DFT results

DFT-PBEsol run on CaCl6CsSb [P312] finished: formation enthalpy = -1.72 eV/atom
EV93 run on zinc vanadium oxide (ZnV2O6) [Amm2], neutral Zn self-interstitial, supercell of 36 atoms finished: largest single-site spin moment (m_max) = 0.748 Bohr magnetons
r2SCAN+rVV10 run on intermetallic Nb5Cr [Cmmm], (010) facet, 13.4 Å thick layer finished: calculated bandgap = 0.00 eV
DFT-r2SCAN run on M-O4TaY [C2/c], vanadium at the Ta position, sublattice concentration 1/4 (remark: doubtful: two programs disagree under PBEsol) finished: ΔE_sub = 2.02 eV
DFT-PBEsol run on Ti4NiGaN2 [P-6m2], (11-20) surface, 5.9 Å film finished: surface energy σ = 2.23 J/m^2
MACE-MPA-0 (machine-learned potential) run on intermetallic SrAu2Sn2 [P2_1/m], (010) facet, 9.2 Å thick layer finished: surface energy σ = 0.54 J/m^2
DFT-r2SCAN run on Ti3Fe2Pd [P4/mmm], (110) surface, 6.1 Å film finished: work function Φ = 4.43 eV
DFT-PBEsol run on Ba5OS5Sr [Cm] finished: formation enthalpy = -2.18 eV/atom
DFT-r2SCAN run on AlGaSSe2 [Cc], neutral Al vacancy, pure-element reservoirs, 30-atom supercell finished: defect formation energy = 4.95 eV
DFT-r2SCAN run on Pd5Sn [Cmme], (110) surface, 9.1 Å film finished: electronic density of states near the Fermi level (within about 0.2 eV) = 0.705 states/eV per atom
HISS run on tantalum niobium carbide (Ta2Nb2C3) [R-3m] finished: calculated bandgap = 0.00 eV
HSE12s run on HgSTe3Zn3 [P3m1], (11-20) facet, 10.6 Å thick layer finished: electron affinity χ = 3.62 eV